Simulation summary

Compound, Symmetry, Case, Method, Remark, Quadrupole interaction constant eQV_zz/h for zirconium-91 [MHz], Atomic spin population (Voronoi partitioning) [electrons]
monoclinic ZrO2, P21/c, "C on O's site next to Sr on Zr's site, charge +1, spin 1/2, on the O site with 3 Zr at a mean 2.09 Å, about C1 symmetry, nucleus: Zr with 7 O at 2.02 to 2.42 Å and 1 C at 2.77 Å, 2.77 Å from the atom with the most spin", DD-PBE0 on HSE06 geometries, this charge is never the stable one, -37.8, 0.034